Computed values

| compound | space group | system | method | remark | result | measured |
|---|---|---|---|---|---|---|
| cristobalite-type GeO2 | P4_12_12, no. 92 | +2.4% shear strain between [100] and [001] | DD-PBE0 | - | calculated E_gap 7.5 eV | unstrained GeO2 (amorphous): optical gap 5.63 eV |
| Hf4TaSe5Te5 | P3m1, no. 156 | - | r2SCAN-L | - | D(E) averaged from about 0.4 eV below to about 0.4 eV above E_F 0.291 states/eV per atom | - |
| TiMnPtZn | I-4m2, no. 119 | - | HSE | - | largest single-site spin moment (m_max) 4.204 μ_B | - |
| Ru4Pd4Ni | I4/mmm | +3% uniaxial strain along [001] | TASK | - | 589 nm reflectivity 77.46 %; real refractive index (589 nm) 2.683; imaginary part of the refractive index at 589 nm 5.836; real refractive index (193 nm) 0.820; imaginary part of the refractive index at 193 nm 2.190 | - |
| Mg2TeO5 | C2/c | - | MACE-MPA-0 (machine-learned potential) | - | lowest zone-centre optic mode frequency (negative when imaginary) 142.0 1/cm | - |
| Ge5SnS5Se | P3m1 | - | GGA-PBEsol | - | mass per unit volume 4.891 g/cc; ⟨d_NN⟩ 2.612 Å; lattice constant a 3.824 Å; lattice parameter c 19.34 Å; average distance from the Ge site to its 6 nearest neighbors 2.707 Å | - |
| Ba2CN2Cl2 | C2/m, no. 12 | - | GGA-PBEsol | - | calculated E_gap 4.0 eV | - |
| Ti6CSe2 | C2/m, no. 12 | -3.6% biaxial strain in the (001) plane, other dimensions held | GGA-PBEsol | - | D(E) averaged from about 0.2 eV below to about 0.2 eV above E_F 0.611 states/eV per atom; E(ε) − E(0) 44.18 meV/atom; average in-plane stress (σ_xx + σ_yy)/2 (tensile > 0) -14.85 GPa | - |
| CaAuAs | P-6m2, no. 187 | - | LDA | - | K_0 74 GPa | - |
| MnNi3Co3Pt | P4mm, no. 99 | - | GGA-PBEsol | - | ΔH_f 0.0 eV/atom | - |
| AgCuHgSnSe4 | C2 | - | r²SCAN | - | lattice constant a 8.288 Å; cell length b 12.30 Å; lattice parameter c 5.860 Å; mass per unit volume 6.343 g/cc; ⟨d_NN⟩ 2.505 Å | - |
| La2InTe | R-3m, no. 166 | - | GGA-PBEsol | - | mean atomic volume 33 Å³ per atom | - |
| cubic CaVO3 | Pm-3m | - | GGA-PBEsol | - | D(E) averaged from about 0.2 eV below to about 0.2 eV above E_F 0.307 states/eV per atom; spin polarisation in the vicinity of the Fermi level 9.85 % | - |
| VSnPt2S8 | P3m1, no. 156 | - | PET-OMat-S (machine-learned potential) | doubtful: it includes the strain energy of another functional's geometry | ΔH_f -0.4 eV/atom | - |
| β-PbO | Pbcm, no. 57 | - | r²SCAN | - | calculated E_gap 2.5 eV | band gap 2.8 eV (massicot) |
| PdNi2Si6 | I4/mmm, no. 139 | - | MACE-MPA-0 (machine-learned potential) | - | second-order elastic constant C44 24.84 GPa; ν_VRH 0.406; polycrystalline longitudinal sound velocity 6.128 km s⁻¹; speed of sound (shear waves, polycrystal) 2.444 km s⁻¹; elastic Debye temperature θ_D 338.4 K | - |